Formula	Space group	Case	Functional	Remark	Result
monoclinic HfO2	P21/c	W on Hf's site next to interstitial H, net spin 2 μB at charge -1 and 1 μB at charge -2, in a metastable form at charge -2	DD-r²SCAN	from an extrapolated curve; such values missed their lab check	E(q = -2, R$_{eq}$ of q = -1) − E(q = -2, R$_{eq}$ of q = -2) 1.11 eV; Huang-Rhys parameter for charge state -2, from the relaxed geometry of charge state -1 40
α-aluminum(III) oxide	No. 167	indium dopant on an aluminum site, overall spin moment 0 μB when the defect charge is 0, 1 μB when it is -1	DD-r²SCAN	one charge is never the lowest (negative U); such values missed their lab check	E(q = 0, R$_{eq}$ of q = -1) − E(q = 0, R$_{eq}$ of q = 0) 1.74 eV; Huang-Rhys parameter for charge state 0, from the relaxed geometry of charge state -1 37; ħω_eff, charge state q = 0, along the 0/-1 configuration coordinate 41 meV; ħω_eff, charge state q = -1, along the 0/-1 configuration coordinate 40 meV; emission FWHM at 0 K for hole capture in charge state -1 0.72 eV